Pt(CH3)2 + HI → PtH(CH3)2I (gas phase, oxidative addition) / r2SCAN-D4//ωB97X-D3(BJ) (remark: the same calculation in ωB97M-V missed its lab check on transition metals' reaction enthalpies) / reaction enthalpy ΔH_r (298 K) -139.4 kJ mol⁻¹
SiH3(NEt2) adsorbed on bare Ir(111), coverage 0.98 per nm², reacted: split into SiC4H10N (on Ir) and 3 × H (on Ir), 3 Si-H bonds opened / r2SCAN+rVV10 (remark: this method missed its lab check) / reactive adsorption energy from the gas (negative if exothermic) -4.36 eV
gas-phase Co(CH2CHCH2)(CO)3 + Si2H6 silylation product complex before separation into Co(SiH3)(CO)3 and SiH3CH2CHCH2, S = 0 / ωB97X-D3(BJ) / cobalt–carbon distance for the bond that the reaction cleaves 2.08 Å / bond order (Mayer) of the Co–C bond broken on going from reactants to products 1.16 / length of the silicon–silicon bond that breaks during the reaction 4.82 Å / breaking Si–Si bond order from Mayer analysis 0.00 / Co–Si distance (bond formed in the reaction) 2.29 Å / Co-Si Mayer bond order (bond formed by the reaction) 0.81
adsorbate-free m-WO3(001), ligand transfer O* + SOCl2 → O-SOCl* + Cl*, which hands Cl to a top W atom (originally bonded to 5 O), 1.08 nm² supercell / r2SCAN+rVV10 / zero-point energy correction to the activation barrier, relative to the adsorbed state -0.02 eV / zero-point correction to the apparent activation barrier, measured from the separated reactants 0.02 eV / zero-point correction to the adsorption energy before reaction 0.04 eV
InAs (F-43m) with Se on 6.25% of the As sites (1.1×10²¹ cm⁻³), periodic array of neutral dopants, at the undoped r2SCAN+rVV10 lattice, no spin-orbit coupling / HSE06 on r2SCAN geometries (remark: not checked against measurements; the sampled k-points may miss some valleys) / height of the Fermi level above the conduction band bottom in the undoped crystal with the same free-electron density and a uniform neutralising background 1.519 eV
Pca2₁ Hf0.5Zr0.5O2 with 3.12% Ca on cation sites, compensated by vacancies on 1.56% of O sites, biaxially strained (0%) (111) film, single Zr16Hf15CaO63 SQS, coherent polarization reversal by exchange of the polar and nonpolar spacer layers / r2SCAN (remark: the same calculation in r2SCAN+rVV10 missed its lab check; real films switch at far lower fields) / intrinsic E_c from the steepest slope of the path (forward) 10.4 MV/cm / intrinsic coercive field from the maximum slope of the switching path, backward 10.2 MV/cm
unsupported (100) thin film of I41/amd anatase TiO2 with a thickness of 8 metal-atom layers, double-sided adsorption, 4 HF per side per (2×1) cell of 72 Å² / one-shot HSE06 on r2SCAN+rVV10 orbitals and geometries (remark: not checked against measurements; these methods wrongly put other TiO2 phases below rutile) / energy above the bulk rutile polymorph (P42/mnm) plus free HF at 0 K -212.7 meV per cation / bulk energy of the corresponding polymorph with respect to rutile (P42/mnm) -90.5 meV per cation
gas-phase reaction SnH3(SH) → SnH2 + H2S / r2SCAN-D4//PBE0-D3(BJ) (remark: not checked against measurements) / ΔrH(298 K) 140.1 kJ mol⁻¹
dried amorphous SiO2, with strained, exposed Si and 1.4 free OH per nm², C atom (in C3H7Cl2Si; bonded to 2 H, C and Si) of reacted Si(nPr)Cl3 (split into C3H7Cl2Si (on O) and Cl (on Si)), coverage 0.69 per nm² / HSE06 ΔSCF on r2SCAN+rVV10 geometries (remark: its lab check passed, but had no case like this; one small patch, and a learned potential made the glass; the surface is metastable, as it has a lower form; other products may be lower) / C 1s binding energy (referenced to the vacuum level of the adsorbate-free surface, calibrated to one measured line) 290.17 eV
wurtzite Al0.67Sc0.33N co-doped with Mg on 2.08% of cation sites and O on 2.08% of anion sites, cell and ions relaxed to zero stress, one Al31Sc16MgN47O SQS cell, single ferroelectric domain / r2SCAN (remark: not checked against measurements) / C11 308 GPa / C12 147 GPa / C13 131 GPa / C33 203 GPa / C44 102 GPa
reaction of adsorbed BI with adsorbed H to form adsorbed HI and adsorbed B on molybdenum (110) / RPBE//rev-vdW-DF2 (remark: not checked against measurements) / ΔE_rxn (species adsorbed separately) 1.52 eV
4H-SiC (P63mc), substitutional F on the C site paired with a Si vacancy (F_{C}–V_{Si}), 4H polytype, charge +1, spin 1, on the hexagonal site of Si and the quasi-cubic site of C, about Cs symmetry, nucleus: C with 4 Si at 1.88 to 1.90 Å, 2.98 Å from the atom with the most spin, mean of 4 alike / HSE06 / A(¹³C) principal value (smallest in magnitude) 4.91 MHz / middle principal component of the carbon-13 HFC tensor (ordered by magnitude) 5.01 MHz / largest-magnitude principal value of the ¹³C hyperfine tensor 9.76 MHz / core polarisation term of the ¹³C isotropic HFCC -1.52 MHz
amorphous indium gallium zinc oxide with an atomic ratio of In:Ga:Zn = 1:1:4, O atom (bonded to 4 Zn at 1.93 to 2.08 Å), no defects, quench #1 / HSE06 on r2SCAN geometries (remark: such values missed their lab check; a learned potential made the glass) / C_Q (e²qQ/h) of ¹⁷O -0.97 MHz
amorphous ternary oxide containing gallium and zinc in a mole ratio of 5 to 1, Ga atom (bonded to 4 O; 3.49 Å from the defect) at interstitial H (charge -1; as a hydroxyl; nearest metals Ga at 2.4 Å, Ga at 2.6 Å, Ga at 2.6 Å, Ga at 2.8 Å and Zn at 2.8 Å) / r2SCAN (remark: such values missed their lab check; a learned potential made the glass; it may ionize in a larger cell; metals trap two of the electrons, and in HSE06 such forms are almost never as stable as charge +1; includes a lasting rearrangement of the glass) / ⁷¹Ga NMR quadrupolar coupling parameter C_Q -9.7 MHz / quadrupolar asymmetry parameter η_Q 0.65
β-Ga2O3 (C2/m), substitutional N on the O site paired with an interstitial H atom (N_{O}–H_{i}), charge +1, spin 1/2, on the O site with 3 Ga at a mean 1.87 Å, about C1 symmetry, nucleus: H with 1 O at 1.05 Å, part of the defect, 3.29 Å from the atom with the most spin / HSE06 (remark: this charge is never the stable one) / smallest-magnitude principal value of the ¹H hyperfine tensor -1.90 MHz / median-magnitude eigenvalue of A(¹H) -1.91 MHz / largest-magnitude principal value of the ¹H hyperfine tensor 3.96 MHz
free-standing (110) slab of polar orthorhombic (Pca21) ZrO2 with 8 cation layers, polar c axis, 1 × (3 O → 2 N) per 37 Å² cell on each surface / r2SCAN+rVV10 (remark: not checked against measurements) / average bond length d_avg in cation layer 1 from the surface (mean of both sides of the slab) 2.078 Å / average bond length d_avg in cation layer 2 from the surface (mean of both sides of the slab) 2.152 Å / average bond length d_avg in cation layer 3 from the surface (mean of both sides of the slab) 2.159 Å / average bond length d_avg in cation layer 4 from the surface (mean of both sides of the slab) 2.139 Å